DFT results

crystal  case  theory  remark  hydrogen binding energy with respect to interstitial H 6.3 Å into amorphous In<sub>3</sub>GaZn<sub>2</sub>O<sub>8</sub> (positive = bound), Fermi level at the valence-band maximum of amorphous In<sub>3</sub>GaZn<sub>2</sub>O<sub>8</sub> [eV]  H binding energy relative to interstitial H 6.3 Å into a-In<sub>3</sub>GaZn<sub>2</sub>O<sub>8</sub>, positive if bound, E<sub>F</sub> at midgap of a-In<sub>3</sub>GaZn<sub>2</sub>O<sub>8</sub> [eV]  E<sub>b</sub>(H) referenced to H interstitial 6.3 Å inside a-In<sub>3</sub>GaZn<sub>2</sub>O<sub>8</sub>, bound > 0, E<sub>F</sub> = E<sub>C</sub> of a-In<sub>3</sub>GaZn<sub>2</sub>O<sub>8</sub> [eV]
Si_In-H complex near the a-HfO<sub>2</sub>/a-In<sub>3</sub>GaZn<sub>2</sub>O<sub>8</sub> interface  3.3 Å deep in a-In<sub>3</sub>GaZn<sub>2</sub>O<sub>8</sub>, measured from interface 1  DFT (r2SCAN)  one site in one model; not checked against measurements  0.04  0.04  0.04